Simulation summary

InGaZnO4 in a low-density amorphous state at 5.24 g/cm³, Ga atom (bonded to 4 O; 3.85 Å from the defect) at an O vacancy holding two H (charge +2; as one H on metal and a hydroxyl; the missing O was bonded to 2 Ga and 1 Zn; nearest metals Ga at 1.7 Å, Ga at 1.9 Å, In at 4.0 Å, Ga at 4.0 Å and Zn at 4.2 Å); LAK on r2SCAN geometries (remark: such values missed their lab check; a learned potential made the glass); nuclear quadrupole coupling constant C_Q of ⁷¹Ga -8.0 MHz
amorphous Ga2O3, Ga atom (bonded to 5 O; to 6 O without the defect; 2.78 Å from the defect) at interstitial H (charge +1; as a hydroxyl; nearest metals Ga at 2.5 Å, Ga at 2.7 Å, Ga at 2.8 Å, Ga at 2.8 Å and Ga at 2.8 Å); HSE06 on r2SCAN geometries (remark: such values missed their lab check; a learned potential made the glass); nuclear quadrupole coupling constant C_Q of ⁷¹Ga 18.7 MHz